Calculated properties

crystal	space group	method	optical index n	n_max − n_min	experiment
Au4I3Cl	Cmm2	r²SCAN, of the electrons alone, at long wavelengths	2.490	0.251	-
Ti2O3Cl2	I213	r²SCAN, of the electrons alone	1.612	0.000	-
nickel(II) perrhenate	P-3m1, no. 164	PBE+U+D3, of the electrons alone	1.755	0.064	-
FeO3V	R-3, no. 148	PBEsol+U, of the electrons alone, at long wavelengths	3.484	0.278	-
Cl9H3Sb4	Pm, no. 6	r²SCAN, of the electrons alone, at long wavelengths	1.815	0.367	-
BeLu2O5Sr	I4/mcm, no. 140	r²SCAN, of the electrons alone	2.017	0.076	-
CaCdF4	P4/mmm, no. 123	r²SCAN, of the electrons alone, at long wavelengths	1.549	0.004	-
Al2H3O6V	P212121, no. 19	PBEsol+U, of the electrons alone, at long wavelengths	1.973	0.049	-
As6Mg4Mn5O24	P21/c, no. 14	PBEsol+U, of the electrons alone, at long wavelengths	1.817	0.080	-
O9Sr4Ta2	P321, no. 150	HSE06, of the electrons alone, at long wavelengths	1.878	0.108	-
CaF6Sr2	Immm, no. 71	r²SCAN, of the electrons alone, at long wavelengths	1.474	0.001	-
plumbous hydroxide	Fdd2, no. 43	r²SCAN, of the electrons alone, at long wavelengths	1.940	0.168	Pb(OH)2 (orthorhombic, Pca21): refractive index = 2.229 (at 589 nm)
HfLuO6Ta	Pc, no. 7	r²SCAN, of the electrons alone, at long wavelengths	2.122	0.086	-
In3GaBr4	Pmm2	r²SCAN, of the electrons alone, at long wavelengths	2.742	0.328	-
thorium(IV) selenite	C2/c, no. 15	r²SCAN, of the electrons alone, at long wavelengths	1.902	0.212	-
Ag3CsS4Ti	P-43m, no. 215	r²SCAN, of the electrons alone	2.175	0.000	-